Calculated properties

Compound; Symmetry; Case; experimental value; Method; Result
ZnIn2SnN4; I-4; +4.5% shear strain between [100] and [001]; -; PET-OMat-S+D3(BJ) (machine-learned potential); softest optical mode frequency at q = 0 (negative if unstable) 121.3 1/cm
Sb3InSe2S2Te2; Cm; -; -; r2SCAN+D3(BJ); E_f -0.35 eV/atom
TaPt; Pmma; -1% uniaxial strain along [001]; unstrained TaPt (phase not stated): band gap 0 eV (a metal, no gap); r²SCAN; computed bandgap energy 0.00 eV
In5AlGa2N8; P1; -; -; HSE06; computed bandgap energy 1.62 eV